We ran DFT (r2SCAN) on S(Br) in BrHPbSe (C2/m) (sublattice concentration 1/6) (remark: doubtful: it includes the strain energy of another functional's geometry) and found that its substitutional energy is 2.18 eV.